PbIn₂O₄ (space group Cc) / DFT-PBE (remark: doubtful) / directionally averaged hole effective mass (harmonic mean) 3.522 m0
MgCd₃SSe₃ (space group R3m), shear strain of +5.4% between the [11̄00] and [112̄0] directions / optB88-vdW / directionally averaged hole effective mass (harmonic mean) 0.278 m0
KSrCO₃F (space group P6̄m2), at the lattice parameters of KCaCO₃F / DFT-PBE (remark: doubtful) / directionally averaged hole effective mass (harmonic mean) 1.746 m0
Cs₂TlBiBr₆ (space group Fm3̄m) / revPBE / directionally averaged hole effective mass (harmonic mean) 0.185 m0